First-principles data

We ran optB88-vdW//rev-vdW-DF2 on the dissociation of adsorbed AlH(CH3)Cl into adsorbed AlHCl and CH3 on the Al-terminated RuAl(100) surface (remark: the same calculation in rev-vdW-DF2 missed its lab check) and found that its forward activation barrier from the adsorbed reactant is 1.22 eV and its transition-state energy referenced to the vapor-phase reactant is -1.08 eV. We ran B2GP-PLYP-D3(BJ)//ωB97X-D3(BJ) on the loss of O⁻ from MoOBr4 on gas-phase electron attachment to leave neutral MoBr4 (remark: not checked against measurements) and found that its thermodynamic threshold (T = 0 K) is 3.62 eV. We ran r2SCAN with semicore states on a Zn atom (bonded to 4 O at 1.90 to 2.09 Å) in amorphous 2:1:1 indium-gallium-zinc oxide (quenched structure 3, no defects) (remark: such values missed their lab check; a learned potential made the glass) and found that its nuclear quadrupole coupling constant C_Q of ⁶⁷Zn is 27.9 MHz. When the gas-phase reaction Y(NEt2)3 + H2O → Y(NEt2)2(OH) + HNEt2 is calculated with CCSD(T)//PBE0-D3(BJ) (remark: not checked against measurements), the ΔH(298 K) of reaction is -62.0 kJ mol⁻¹. When Si incorporated on the Ga sublattice (Si_Ga) in IGZO (ZnInGaO4) (R3m, No. 160) (ordered host, defect in charge state +1) is calculated with DFT (r2SCAN), the distance of the silicon atom from its nominal lattice position is 0.03 angstrom. We ran DFT (r2SCAN) on a single interstitial Mg atom in a-Zr2Al2O7 (charge state +2, averaged over cells) (remark: not checked against measurements; a learned potential made the glass) and found that its energy barrier to migrate 10 Å from the most stable site is 2.63 eV. When a Cl atom (in Cl3Si; bonded to Si) of reacted SiCl4 (split into Cl3Si (on O and Zr) and Cl (on Zr)) on pristine monoclinic ZrO2(-111) (adsorbed at a surface density of 0.75 × 10¹⁴ per cm²) is calculated with HSE06 ΔSCF on r2SCAN+rVV10 geometries (remark: not checked against measurements; other products may be lower), the Cl 2p3/2 XPS chemical shift referenced to the Cl atom bonded to Si in the free SiCl4 molecule is -1.02 eV. We ran ωB97M-V//PBE0-D3(BJ) on gaseous IrCl (remark: spin-orbit coupling is treated only roughly) and found that its spin-state splitting EBS-singlet − E_triplet is 34.3 kJ mol⁻¹. We ran r2SCAN + Landauer transport on the asymmetric 45.0° tilt grain boundary about [110], (-2 2 7)/(-5 5 3) in fcc Cu (remark: this method missed its lab check; a lower structure may exist; may depend on the cell's size; may not be converged) and found that its area-specific resistance is 0.171 fΩ m², its mean electron reflectance with the (-2 2 7) grain as the incident side is 16.3 %, its mean electron reflectance with the (-5 5 3) grain as the incident side is 16.0 % and its area-normalised Landauer conductance, G/A is 0.9467 ×10¹⁵ S/m². When one Ta atom on free-standing monolayer 1H-MoTe2 with one Te vacancy in the upper face is calculated with r2SCAN+rVV10 (remark: this method missed its lab check), the adsorption energy at the most stable site, relative to the isolated atom (positive = bound) is 7.25 eV, the transition-state energy for penetration relative to the free atom is -5.11 eV, the most favourable site energy per Ta atom relative to bulk Ta is 1.06 eV, the energy relative to bulk Ta at the transition state for passing through is 3.19 eV, the energy at the global minimum site vs. adatom on the pristine sheet is -4.80 eV and the energy relative to an adatom on the pristine sheet at the transition state for passing through is -2.67 eV. We ran r2SCAN+rVV10 on (0001)-oriented wurtzite GaN between short-circuited titanium-terminated TiN(111) electrodes (8 cation planes thick, rock-salt TiN strained to fit the film, abrupt single-domain model, at the interface that the polarization points toward) (remark: not checked against measurements; the electrode is strained by up to 6.6%; the film reconstructed here) and found that its distance between the film's outermost cation plane and the first electrode plane is 2.40 angstrom, its rumpling of the electrode's first atomic plane is 0.00 angstrom, its net charge of the nearer electrode half by Bader partitioning, normalised to interface area is 8.73 e/nm², its average Bader charge of the film's outermost N atoms is -1.74 e and its max. height of film N above the film's terminating cation layer is 1.00 angstrom. When the hydroxylated bixbyite In2O3(111) surface bearing 3.4 bridging OH/nm², after 3.4 OH/nm² were substituted by Br (cell area 1.78 nm²) is calculated with rev-vdW-DF2//r2SCAN+rVV10, the shift of the vacuum level from the unmodified surface, relative to the potential deep in the slab is 1.49 eV.